First-principles data

- SrPO3 (I4/mmm): DFT-r2SCAN ρ_calc 5.071 g/cm³, mean nearest-neighbour (NN) spacing 1.964 Å, a-axis lattice constant 5.361 Å, c lattice constant 7.594 Å, average of the 6 shortest interatomic distances from the P site 1.896 Å